Calculated properties

At the r²SCAN level, tetragonal CoRu3Pd4Si4 (#121) shows a density of states within about 0.4 eV of the Fermi level of 0.676 states/eV per atom, a spin polarisation near the Fermi level of -23.22 % and a largest spin moment on one atom of 1.458 μB. According to GGA-PBEsol, tetragonal Cd2Zn3Te5 (#119) (remark: doubtful) has a mean electronic relative permittivity of 9.114 and a long-wavelength refractive index (mean over directions) of 3.019. At the r²SCAN level, cubic In4BiSb3 (#215) shows a volume of 36.1 Å³/atom. According to GGA-PBEsol, rhombohedral Rb3Al2GaBi3H3 (#146) has a longitudinal speed of sound in a polycrystal of 2.908 km/s, a transverse speed of sound in a polycrystal of 1.694 km/s and an elastic Debye temperature of 185.8 K.